{"compound": "MgZnSe₂", "space_group": "R3m, #160", "system": "biaxial ε_∥ = +1.5%, (0001) plane", "method": "HSE06", "calculated lowest direct bandgap [eV]": 2.583}